DFT results

Within DFT (PBEsol), Sc_Ru at a basal <a>-type edge dislocation in Ru (No. 194) (1/3⟨11-20⟩(0001) slip system, line direction ξ = ⟨1-100⟩, 1 defect per 9.3 Å of line length) is found to have a Sc nearest-neighbour distance at the dislocation core of 2.56 Å, a Loewdin partial charge of the scandium atom at the dislocation core of 0.33 e, a distance of the lowest-energy site from the dislocation core centre of 1.8 Å and a percentage excess in Voronoi volume at its preferred site in the pristine core of 8.9 %.